First-principles data

At the DFT-r2SCAN level, Co₂Fe₂Mn₃ (Fmmm, no. 69) (at 3 GPa) shows a magnetic moment of 2.85 μB/atom.
According to DFT-HSE06, CaCoGe (P4/nmm, no. 129) has a heat of formation of -0.27 eV per atom.
At the MGGAC level, HfSn2S4Se2 (Cm) shows a calculated smallest direct gap of 1.935 eV.
At the DD-RSH-CAM level, BaF₆Re (R-3, no. 148) shows a calculated band-gap energy of 8.86 eV.
At the PET-OMat-S (machine-learned potential) level, MnRu₃Ti₂ (P4/mmm, no. 123) shows a softest optical mode frequency at q = 0 (negative if unstable) of 107.3 cm^-1.
At the DFT-PBEsol level, ThCr2Si2-type Co₂P₂Sm (+1.6% uniaxial strain along [001]) shows a calculated band-gap energy of 0.00 eV.
According to rVV10, C₁₈H₁₂N₂S₂ (P-1, no. 2) has a cell volume per atom of 10.4 Å³ per atom.
According to DFT-r2SCAN, Co₂CsSe₂ (I4/mmm, no. 139) (remark: doubtful) has a cell volume per atom of 23.4 Å³ per atom.